HSE06 + SOC gives holes in monoclinic Ba$_3$V$_4$O$_{13}$ (C2/c, no. 15) (remark: The holes are so heavy that they may hop rather than move in bands, which the calculation assumes) a Seebeck coefficient at 600 K (doping 1e+18 per cm³) of 774 μV/K, a Seebeck coefficient at 600 K (doping 1e+19 per cm³) of 576 μV/K, a Seebeck coefficient at 600 K (doping 1e+20 per cm³) of 377 μV/K and a Seebeck coefficient at 600 K (doping 1e+21 per cm³) of 171 μV/K. r2SCAN predicts that monoclinic zinc molybdenum oxide (at 300 K) has a lattice thermal conductivity (a) of 3.6 W/(m K), a lattice thermal conductivity (b) of 1.9 W/(m K) and a lattice thermal conductivity (c) of 5.3 W/(m K).